- trigonal Al4PAs3 (#156), selenium dopant on an arsenic site (SeAs) (site 2 of 3), 1 of 12 replaced: vdW-DF3-opt1 substitution energy 0.53 eV
- trigonal Nb6SnS8 (#147), phosphorus dopant on a sulfur site (PS) (6-fold site), 1 of 16 replaced: GGA-PBEsol substitution energy 0.55 eV
- Cu2Te2O5Cl2 (P-4), F substituting for Cl, 1 in 8: GGA-PBEsol (remark: not the ground state) substitution energy -1.31 eV
- K2H6CoP2O8 (C2/m), N substituting for O (2-fold site), 1 in 16: r2SCAN meta-GGA substitution energy 3.39 eV